| formula | space group | method | result |
|---|---|---|---|
| P | P-3m1 | r2SCAN+rVV10 | mean Bader basin volume (P) 21.6 Å³ |
| orthorhombic BaCs<sub>2</sub>Cl<sub>4</sub> | Pbam | r2SCAN+rVV10 | mean Bader basin volume (Cs) 38.1 Å³; mean Bader basin volume (Ba) 28.2 Å³; mean Bader basin volume (Cl) 38.0 Å³ |
| triclinic NiO<sub>12</sub>S<sub>2</sub> | P-1 | r2SCAN+rVV10 | mean Bader basin volume (Ni) 7.2 Å³; mean Bader basin volume (S) 3.7 Å³; mean Bader basin volume (O) 14.9 Å³ |
| rhombohedral Sn<sub>4</sub>BaSb<sub>2</sub> | R-3m | r2SCAN+rVV10 | mean Bader basin volume (Ba) 30.0 Å³; mean Bader basin volume (Sn) 28.6 Å³; mean Bader basin volume (Sb) 40.6 Å³ |